Simulation summary

* AgRhNpO6 (P-31c): r2SCAN net magnetic moment μ 0.00 μ_B/atom
* rhombohedral MnCr₃Se₈ (R3̄m, No. 166): r2SCAN+rVV10 modulus of rigidity 15.5 GPa, tensile modulus 41.4 GPa, negative ratio of transverse to axial strain 0.34, theoretical density 5.56 g/cm3, K 40.6 GPa, elastic anisotropy (universal index) 4.0
* triclinic Zn₂P₄O₁₂·8H₂O (P1̄, No. 2): r2SCAN ΔE_f -1.55 eV/atom
* tetragonal Ag₂AuAl (P4/nmm, No. 129): r2SCAN maximum ρλ over the transport axes 12.7 ×10⁻¹⁶ Ω m²